Computed values

tetragonal Al₅Cu₂Ni₂Ru (space group P4/mmm, No. 123) was studied in DFT-PBEsol, where its electronic density of states near the Fermi level (within about 0.2 eV) equals 0.318 states/eV per atom. A (101) slab of PtRu₂Sc₃ (around 12 Å thick, {310} surface in the parent cubic setting) was studied in DFT-PBEsol, where its electronic density of states near the Fermi level (within about 0.2 eV) equals 0.505 states/eV per atom.